Computed values

## zincblende SiGe (F4̄3m), vanadium interstitial, an ordered alloy, charge 0, spin 1/2, about C3v symmetry, nucleus: V with 4 Si at 2.42 to 2.53 Å and 6 Ge at 2.78 to 2.85 Å, part of the defect and with the most spin
r2SCAN on HSE06 geometries results
remark: not checked against measurements; the ground state is unsure
vanadium-51 quadrupolar coupling CQ: -1.59 MHz